CsScTe2 (space group P6_3/mmc) by BEEF-vdW => electron band mass 0.68 m₀
Cs2Na2HgAs2 (space group R-3m) by DFT (r2SCAN) (remark: without LO-TO splitting) => highest-frequency Γ mode without LO–TO splitting 238 1/cm
Cu2HgGeS2Te2 (space group Fmm2) by PET-OMat-S (machine-learned potential) => lowest q = 0 optical phonon frequency ν_opt (minus sign if imaginary) 23.19 1/cm
WMo2O8 (space group P-3m1), (0001)-plane biaxial strain: +3% by PBEsol+DMFT => long-time d-shell moment in the paramagnet (maximum over sites) 0.119 Bohr magnetons, max. d-shell μ_inst 1.592 Bohr magnetons, quasiparticle mass renormalization 1.081